Simulation summary

Task: estimate the HSE06 result for Ge20S80 glass (remark: a learned potential made the glass).
Answer: calculated bandgap without tail states 3.22 eV

Q: What does HSE06 give for Ge29Ga15S56 glass (remark: a learned potential made the glass)?
A: The calculated bandgap without tail states is 2.63 eV.

Q: What does HSE06 give for As24Ge13S63 glass (remark: a learned potential made the glass)?
A: The calculated bandgap without tail states is 3.01 eV.

Q: What does r2SCAN+D3 give for amorphous Si15Ga12S73 (remark: a learned potential made the glass)?
A: The calculated bandgap without tail states is 1.98 eV.

Task: estimate the HSE06 result for amorphous As27Ge18Ga11Te36.1Se7.9 (remark: a learned potential made the glass).
Answer: calculated bandgap without tail states 1.48 eV

Task: estimate the r2SCAN+D3 result for As24Si11.5Se36.8Te27.7 glass (remark: a learned potential made the glass).
Answer: calculated bandgap without tail states 1.46 eV

Q: What does HSE06 give for Ge24As18S58 glass (remark: a learned potential made the glass)?
A: The calculated bandgap without tail states is 2.64 eV.

Q: What does HSE06 give for amorphous As45Ga15S40 (remark: a learned potential made the glass)?
A: The calculated bandgap without tail states is 1.89 eV.

Task: estimate the HSE06 result for Ge26Te74 glass (remark: a learned potential made the glass).
Answer: calculated bandgap without tail states 1.29 eV

Q: What does r2SCAN+D3 give for As20S80 glass (remark: a learned potential made the glass)?
A: The calculated bandgap without tail states is 2.16 eV.

Q: What does HSE06 give for Ge29Se45.4S25.6 glass (remark: a learned potential made the glass)?
A: The calculated bandgap without tail states is 2.44 eV.

Task: estimate the HSE06 result for Ge29S71 glass (remark: a learned potential made the glass).
Answer: calculated bandgap without tail states 3.09 eV

Task: estimate the HSE06 result for As42Te47.6Se10.4 glass (remark: a learned potential made the glass).
Answer: calculated bandgap without tail states 1.45 eV

Task: estimate the HSE06 result for Ge25Ga15Si5S55 glass (remark: a learned potential made the glass).
Answer: calculated bandgap without tail states 2.65 eV

Task: estimate the HSE06 result for Ge25As9Se66 glass (remark: a learned potential made the glass).
Answer: calculated bandgap without tail states 2.31 eV